First-principles data

r2SCAN+SOC predicts that the (10-10) face of indium antimonide In3Sb2 (P-3m1) (17.0 Å film) has a density of states within about 0.2 eV of the Fermi energy of 0.211 states/eV per atom.
SOGGA gives ordered Hf0.2Zr0.8Zn (P4/mmm) a density of states within about 0.2 eV of the Fermi energy of 0.252 states/eV per atom.